Computed values

Q: What does LAK on r2SCAN geometries give for an O atom (bonded to 1 In and 3 Zn; 3.54 Å from the defect) at an O vacancy with one H 2.1 Å away (charge -1; as H on metal; the missing O was bonded to 2 In and 2 Zn; the metals nearest to the vacant site are Zn at 1.7 Å, In at 2.0 Å, Zn at 2.3 Å, In at 2.6 Å and Zn at 2.6 Å) in amorphous In-Zn-O with In:Zn = 1:3 (remark: such values missed their lab check; a learned potential made the glass; it may ionize in a larger cell; metals trap two of the electrons, and in HSE06 such forms are almost never as stable as charge +1)?
A: The C_Q(¹⁷O) is -1.63 MHz.

Q: What does rev-vdW-DF2 with HSE06 band edges give for magnesium-site beryllium in magnesium aluminate spinel (with the pure elements as reservoirs) (remark: not checked against measurements)?
A: The formation energy with the Fermi level at midgap is 0.42 eV and the defect charge state q (EF at midgap) is 0.00 e.

Task: estimate the detailed balance with unit sticking on RPBE//rev-vdW-DF2 result for NO* on Al/Ru-terminated RuAl(110) (remark: the same calculation in rev-vdW-DF2 missed its lab check on binding energies).
Answer: log10 of the desorption rate constant in s⁻¹ at 200 °C -8.9, log10 of the desorption rate constant in s⁻¹ at 300 °C -4.6 and log10 of the desorption rate constant in s⁻¹ at 400 °C -1.6

Task: estimate the HISS result for oxygen-site selenium in bixbyite indium oxide [Ia-3] (net spin 1 μB at charge +1 and 0 μB at charge 0) (remark: one charge is never the lowest (negative U); such values missed their lab check).
Answer: structural relaxation energy of the q = +1 state from the atomic positions of the q = 0 state 1.04 eV, Huang–Rhys S of the final charge state +1 after a vertical transition at the geometry of charge state 0 46, effective mode energy in charge state +1, one-dimensional +1/0 configuration coordinate 19 meV, structural relaxation energy of the q = 0 state from the atomic positions of the q = +1 state 1.49 eV, Huang–Rhys S of the final charge state 0 after a vertical transition at the geometry of charge state +1 60 and effective mode energy in charge state 0, one-dimensional +1/0 configuration coordinate 22 meV

Task: estimate the r2SCAN result for an O atom (bonded to 1 In, 1 Ga and 1 Zn at 1.83 to 2.10 Å) in In-Ga-Zn oxide (amorphous, 1:3:6 metal atomic ratio) (defect-free, quenched sample 7) (remark: such values missed their lab check; a learned potential made the glass; the sign means little, as η is near 1).
Answer: C_Q(¹⁷O) 4.13 MHz and electric field gradient asymmetry parameter 0.95

Q: What does PBEsol give for wurtzite GaN with Sr on 16.7% of the cation sites and Sn on 16.7% of the cation sites (stress-free, one quasi-random Ga32Sr8Sn8N48 cell, uniform polarization reversal through the layered hexagonal structure) (remark: the same calculation in r2SCAN+rVV10 missed its lab check; real films switch at far lower fields)?
A: The intrinsic coercive field from the maximum slope of the switching path, forward is 33.9 MV/cm and the intrinsic Ec from the steepest slope of the path (backward) is 31.1 MV/cm.

Task: estimate the PBEsol ΔSCF on r2SCAN+rVV10 geometries result for a Cl atom (in Cl3Ti; bonded to Ti; one of 2 alike) of the adsorbed product of the step O-H* + TiCl4 → O-TiCl3* + HCl on hydroxylated (010) surface of β-Ga2O3 with OH densities of 5.8 nm⁻² (terminal) and 5.8 nm⁻² (bridging) (coverage 0.73 per nm²) (remark: not checked against measurements; the product may have lower forms).
Answer: ΔBE(Cl 2p3/2) vs. Cl bonded to Ti in TiCl4(g) -2.49 eV

Q: What does rev-vdW-DF2 give for an ordered monolayer of the alkene C9H10 (Si-H* + R-CH=CH2 → Si-CH2CH2R*, R = benzyl) on Si(111):H (1 H per topmost Si) (3.91 molecules per nm², 2 per cell) (remark: not checked against measurements)?
A: The monolayer formation energy per molecule from the uncoated substrate and the vapor (negative values favorable) is -1.82 eV and the areal reaction energy ΔE/A (uncoated surface and gas as reference, ΔE < 0 favorable) is -7.1 eV/nm².

Task: estimate the rev-vdW-DF2 result for the reaction SiF2I2* → SiF2I* + I* on Si-terminated ZrSi2(021) (axes c < a < b) (remark: this method missed its lab check; the saddle has no imaginary mode on a rigid slab; the saddle is mainly another motion than the bond's breaking).
Answer: barrier height from the adsorbed reactant to the transition state 0.02 eV and TS energy vs. gas-phase reactant -0.58 eV

Task: estimate the LAK on r2SCAN geometries result for the nearest metal to an H on metal at an O vacancy holding one H (charge -1; with two electrons trapped on metals) in amorphous InGaZnO4 generated with a cooling rate of 3 K/ps (remark: such values missed their lab check; a learned potential made the glass; some sites may ionize in a larger cell; some sites include a lasting rearrangement of the glass; most sites are probably less stable than at charge +1).
Answer: absolute ⁶⁷Zn C_Q (mean of 14 sites where that metal is Zn) 22.3 MHz, 14-site minimum of the magnitude of C_Q = eQV_zz/h for Zn-67 where the atom in question is Zn 14.6 MHz, largest absolute ⁶⁷Zn quadrupole coupling constant C_Q among 14 sites occupied by Zn 38.3 MHz, 1σ spread in the magnitude of C_Q(⁶⁷Zn) across 14 Zn sites 7.7 MHz, mean magnitude of the nuclear quadrupole coupling constant C_Q of ⁶⁷Zn over the 11 sites bonded to 3 O and 1 H 22.0 MHz and mean magnitude of the nuclear quadrupole coupling constant C_Q of ⁶⁷Zn over the 3 sites bonded to 4 O and 1 H 23.3 MHz

Task: estimate the rev-vdW-DF2//r2SCAN+rVV10 result for the reaction O-H* + Cu(dmap)2 → O-Cu(dmap)* + Hdmap (first ligand exchange; dmap = 1-dimethylamino-2-propoxo) on hydroxylated m-HfO2(-111), OH_t = 2.3 nm⁻² and OH_br = 2.3 nm⁻² (t = terminal, br = bridging) (1.31 nm² cell) (remark: not checked against measurements).
Answer: ΔE_ads before reaction (negative if bound) -1.74 eV, E_rxn (separated products vs. separated reactants) -0.32 eV, best-site reaction energy including product desorption, from separated reactants to separated products (best of the sites found) -1.09 eV, reaction energy ΔE, separated reactants → adsorbed products (before desorption) -2.08 eV and energy required to desorb the gaseous product 1.76 eV

Q: What does r2SCAN give for F on O's site in wurtzite BeO [P63mc] (net spin 0 μB at charge +1 and 1 μB at charge 0) (remark: one charge is never the lowest (negative U))?
A: The ΔQ (+1/0) is 2.69 amu^½ Å and the maximum atomic displacement between charge states +1 and 0 is 0.51 Å.

Q: What does r2SCAN+rVV10 give for the reaction Cl* → Cl(g) (desorption of a radical) at a surface In atom at the trench's edge on otherwise clean InAs(001)-β2(2×4) surface (a neighbouring As bears nothing, 2.96 nm² cell)?
A: The Cl–In bond length before bond breaking is 2.38 Å.

Task: estimate the transition-state theory on r2SCAN+rVV10 result for a single Au atom adsorbed on the Ag(111) surface at a biaxial tensile strain of 1.5% (remark: not checked against measurements; only a scale, as the barrier is under 3 kT).
Answer: adatom hop rate per path along the easy diffusion direction at 100 °C 8.5e+10 s⁻¹, adatom hop rate per path along the easy diffusion direction at 250 °C 1.8e+11 s⁻¹ and adatom hop rate per path along the easy diffusion direction at 400 °C 2.8e+11 s⁻¹

Task: estimate the r2SCAN+rVV10 with PBEsol's Born charges and ε∞ result for perovskite-type SrZrO3 in which indium replaces 1 of the zirconium atoms and fluorine replaces 1 of the oxygen atoms in 8 formula units (lowest arrangement found, stress-free, space group P1, pseudocubic axes a ≤ b ≤ c, single domain at 0 K and fixed strain) (remark: not checked against measurements).
Answer: dielectric constant along c between fields of ±1 MV/cm 32.5, induced polarization at 1 MV/cm in the stiffer direction along the c axis 2.79 μC/cm2, volumetric energy density stored at a c-axis bias of 1 MV/cm of the stiffer polarity 1.38 J/cm³, P(1 MV/cm) − P(0) along c in the softer sense 2.79 μC/cm2 and energy stored per unit volume at 1 MV/cm with the field along c in the more easily polarised sense 1.40 J/cm³

Task: estimate the r2SCAN result for an isolated Ir atom dissolved in low-density a-SiO2 (charge 0, mean over cells' lowest sites) (remark: not checked against measurements; the glass is a bond-switching model).
Answer: E_sol (ref. bulk Ir) 4.57 eV and solution energy relative to a free iridium atom -2.54 eV

Task: estimate the PBEsol on r2SCAN geometries result for an isolated Sc atom dissolved in sp²-bonded a-BN (Fermi level at mid-gap) (remark: not checked against measurements; the glass is a bond-switching model; the guest binds to a flaw of the glass in some cells; an electronic state is unsure).
Answer: most stable charge state 1 e

Q: What does PBEsol on HSE06 geometries give for a complex of zirconium-site hafnium and zirconium-site titanium in m-zirconia (charge -1, spin 1/2, about C1 symmetry, nucleus: Ti with 7 O at 2.03 to 2.34 Å, part of the defect and with the most spin) (remark: transition-metal guests' couplings missed their lab check; the orbital term is left out, and may be large)?
A: The dipolar hyperfine constant T for ⁴⁷Ti (A∥ = a_iso + 2T) is 14.0 MHz.

Task: estimate the HSE06 result for gallium-site rhodium in tetragonal ordered Ga0.5Al0.5Sb [P-4m2] (an ordered alloy).
Answer: closest rhodium–antimony distance, charge state -2 2.56 Å and off-centre displacement of the Rh atom at charge -2 0.20 Å

Q: What does TASK give for a Ga vacancy with added H near the interface of Al2O3 on GaN(0001) (0.8 Å into the GaN from interface 1, the Ga face, (0001), of GaN against Al2O3) (remark: one site in one model; a metastable level in HSE06; includes a wider rearrangement of the stack; the same calculation in HSE06 missed its lab check)?
A: The Et − Ev (+2/+1), GaN is 2.22 eV.

Task: estimate the r2SCAN result for an extra Pt atom in amorphous TaB2 (relaxed from the largest voids, mean over sites) (remark: a learned potential made the glass).
Answer: Bader charge of Pt at its equilibrium site -0.88 e, atoms-in-molecules (AIM) volume of Pt at its stable site 17.2 Å³, Pt magmom, relaxed site 0 Bohr magnetons and shortest interatomic distance from Pt after relaxation 2.12 Å

Q: What does HSE06 give for a complex of silicon-site magnesium and silicon on the carbon site in 4H-silicon carbide [P63mc] (on the quasi-cubic site of C and the quasi-cubic site of Si, net spin 0 μB at charge 0 and 1 μB at charge -1)?
A: The ΔQ (0/-1) is 1.18 amu^½ Å and the maximum atomic displacement between charge states 0 and -1 is 0.15 Å.

Q: What does r2SCAN+rVV10 give for the polar Pca2₁ phase of Hf0.25Zr0.75O2 with 3.12 cat.% Si (stress-free, one quasi-random Zr24Hf7SiO64 cell, uniform polarization reversal with the polar and spacer layers swapping roles) (remark: another path to the same state is lower)?
A: The transition-state volume per cation is 35.75 Å³ and the calculated bandgap energy (at the transition state) is 4.9 eV.

Task: estimate the r2SCAN result for a phosphorus interstitial defect in cubic CoAl (cobalt aluminide) [Pm-3m] (another low site, P next to 3 Co and 2 Al, host Co displaced off the lattice sites, 1.03 Å from the nearest ideal Co site) (remark: not checked against measurements; run without spin, though r2SCAN would give the crystal moments; the small cell strains the interstitial, raising its energy).
Answer: ΔE without ZPE vs. the lowest-energy r2SCAN site (P next to 4 Co and 4 Al) 0.11 eV

Task: estimate the r2SCAN+rVV10 result for the removal of one surface atom as GeO(g) on Si0.5Ge0.5(100)-(2×1), with one H on each dimer atom, after adsorbing 6.5 O per nm² (1.23 nm² cell) (remark: not checked against measurements; a rebuilt layer, which a real surface needn't reach; an upper bound; one random arrangement of the alloy).
Answer: ΔE_rem (minimum over sites found, any ligands supplied by the surface) 5.39 eV

Q: What does r2SCAN+rVV10 give for the reaction Zr* + F* + H2O(g) → Zr(OH)* + HF(g) at a top Zr atom (originally bonded to 6 F; already out on the surface, 6.4 Å from its lattice site) on surface-fluorinated monoclinic ZrO2(-111) (F coverage: 18.0 atoms/nm²) (in a rebuilt form of the surface, 1.33 nm² cell) (remark: not checked against measurements; includes a rearrangement of the surface; the surface has many rebuilt forms, and lower ones may exist; the surface is metastable, as it has a lower form)?
A: The energy change on ligand uptake is 0.19 eV.

Q: What does LAK with a full core hole on r2SCAN geometries give for an O atom (neighbours Ga at 1.91 Å (which has 4 O), Ga at 2.07 Å (5 O), In at 2.23 Å (5 O), In at 2.24 Å (7 O)) in amorphous In-Ga-O with In:Ga = 3:1 (defect-free, quenched sample 5, 1 eV broadening, energy scale calibrated to ZnO's measured peak) (remark: not checked against measurements; a learned potential made the glass)?
A: The O K-edge XANES peak height (absolute cross section, peak 1 of 3) is 1.32 Mb, the O K-edge absorption cross section at the 2nd of 3 peaks is 0.66 Mb and the O K-edge NEXAFS cross section at the 3rd of 3 maxima is 0.66 Mb.

Q: What does HSE06 on r2SCAN geometries give for an O atom (bonded to 2 In, 1 Ga and 1 Zn; 3.37 Å from the defect) at an O vacancy (charge 0; the missing O was bonded to 3 In and 1 Ga; nearest metals Ga at 1.5 Å, In at 2.2 Å, In at 2.2 Å, In at 2.8 Å and In at 3.6 Å) in In-Ga-Zn oxide (amorphous, 10:1:1 metal atomic ratio) (remark: such values missed their lab check; a learned potential made the glass; the structure isn't a minimum in HSE06; includes a lasting rearrangement of the glass)?
A: The C_Q(¹⁷O) is 2.24 MHz.

Task: estimate the r2SCAN on HSE06 geometries result for a complex of silicon-site gallium and a copper interstitial defect in α-quartz silica [P3221] (charge +1, spin 1/2, about C1 symmetry, nucleus: Ga with 4 O at 1.74 to 1.91 Å, part of the defect, 2.8 Å from the atom with the most spin) (remark: the isotropic part lacks core polarization; in a test radical the isotropic part was over 25% off the all-electron value).
Answer: A_iso(⁶⁹Ga) -16.3 MHz and b(⁶⁹Ga) (axial hf term, A∥ = a + 2b) 0.44 MHz

Q: What does HSE06 on r2SCAN geometries give for an O atom (neighbours Ga at 1.79 Å (which has 4 O), In at 2.06 Å (4 O), Zn at 2.08 Å (5 O); 3.28 Å from the defect) at an O vacancy holding one H (charge -1; as H on metal; the missing O was bonded to 3 In and 1 Ga; nearest metals Ga at 1.6 Å, In at 1.8 Å, In at 2.3 Å, In at 2.7 Å and In at 3.4 Å) in amorphous In-Ga-Zn oxide (In:Ga:Zn = 3:1:1) (remark: such values missed their lab check; a learned potential made the glass; metals trap two of the electrons, and in HSE06 such forms are almost never as stable as charge +1)?
A: The C_Q(¹⁷O) is 5.22 MHz and the electric field gradient asymmetry parameter is 0.68.

Task: estimate the r2SCAN+rVV10 result for a top Zr atom (originally bonded to 6 F) carrying 4 I (the surface has 4 F fewer) on ZrF4 (β polymorph), (-111) surface (1.80 nm² cell).
Answer: net Bader charge on the Zr atom 2.24 e, Q_Bader(ligands, total) -1.95 e, distance the Zr atom is displaced outwards 1.28 Å, shortest Zr-surface bond distance, d_min 2.16 Å and remaining surface coordination of the Zr atom, ligands excluded 2

Q: What does HSE06-D3(BJ)//r2SCAN+rVV10 give for the reaction N-Ti(NH2)(NMe2)2* + NH3 → N-Ti(NH2)2(NMe2)* + HNMe2 (co-reactant's ligand exchange; following N-H* + Ti(NMe2)4 → N-Ti(NMe2)3* + HNMe2 and then N-Ti(NMe2)3* + NH3 → N-Ti(NH2)(NMe2)2* + HNMe2; the grafted Ti is bonded to one NH of the surface) on β-Si3N4(0001) with 6.0 NH2 and 6.0 NH per nm² (1.50 nm² cell) (remark: r2SCAN+rVV10 missed its lab check on barriers)?
A: The intrinsic activation energy (adsorbed state to transition state) is 1.02 eV, the ΔETS (vs. separated reactants) is 0.69 eV, the ΔE‡_rev (adsorbed products → TS) is 0.33 eV and the overall energy barrier including desorption (largest rise from any state to a subsequent one) is 1.02 eV.